Calculated properties

Task: estimate the r2SCAN+rVV10 result for the reaction Cr(CO)6 → Cr(CO)5* + CO (neutral ligand's displacement) on β-Si3N4 (0001) surface with NH2 and NH densities of 6.0 and 6.0 nm⁻², respectively (1.50 nm² supercell).
Answer: QTAIM (Bader) charge of the reacting N atom at the transition state -1.54 e, QTAIM (Bader) charge of the reacting Cr atom at the transition state 1.27 e and QTAIM (Bader) charge of the reacting C atom at the transition state 1.14 e